DFT results

Crystal, Symmetry, Case, Theory, Remark, Formation energy from the elements [eV atom⁻¹], measured
WTa, Pm-3m, -, DFT-r2SCAN, doubtful: it includes the strain energy of another functional's geometry, -0.1, -
Zn3MgGe4O12, C2, -, DFT-PBEsol, -, -1.8, -
Pt2STe, R3m, -, optB88-vdW, doubtful: it includes the strain energy of another functional's geometry, -0.2, -
NbLaGe3, P63/mmc, -, DFT-r2SCAN, doubtful: it includes the strain energy of another functional's geometry, -0.7, -
In6Te3Se2S, P3m1, -, PBEsol+D3(BJ), -, -0.4, -
ScLaSb, I4/mmm, -, MACE-MPA-0 (machine-learned potential), -, -0.9, -
TaTiC2, R-3m, -, DFT-PBE, doubtful: it includes the strain energy of another functional's geometry, -0.9, -
silver(III) oxide, Fdd2, -, DFT-PBE, doubtful: it includes the strain energy of another functional's geometry, 0.1, "formation enthalpy = 34 kJ/mol, or 0.0705 eV/atom"
Ga3Al3Sb5P, Cm, -, PET-OMAD-S (machine-learned potential), -, -0.1, -
MoW2Si6, C222, -, DFT (LDA), doubtful: it includes the strain energy of another functional's geometry, -0.4, -
copper(II) bromide, C2/m, "nanosheet, thickness 1 layer", PET-OMAD-S (machine-learned potential), doubtful: it includes the strain energy of another functional's geometry, -0.4, -
HfTaNbN3, Cm, -, DFT (LDA), doubtful: it includes the strain energy of another functional's geometry, -1.7, -
HfGeO4, Pc, -, DFT (LDA), doubtful: it includes the strain energy of another functional's geometry, -3.0, -
AlGaIn2Sb4, P-4m2, -, PET-OMat-S (machine-learned potential), -, -0.1, -
PbSnSi2Ge4, I-4, -, optB88-vdW, doubtful: it includes the strain energy of another functional's geometry, 0.1, -
TiSiN2O, Cc, -, r²SCAN+rVV10, doubtful: it includes the strain energy of another functional's geometry, -1.9, -